{"compound": "low-cristobalite SiO2(101) (single-silanol coverage: 4.9 nm⁻²)", "system": "band of the torsion of OH bonded to Si (one mode per cell) at the reacting site before the step O-MoCl4* + BEt3 → O-MoEtCl3* + BEt2Cl (earlier: MoCl5 binds at O-H and loses Cl as HCl), computational cell 1.6 nm² in area", "method": "rev-vdW-DF2", "remark": "such values missed their lab check in r2SCAN+rVV10", "vibrational frequency in the harmonic approximation [cm⁻¹]": 504}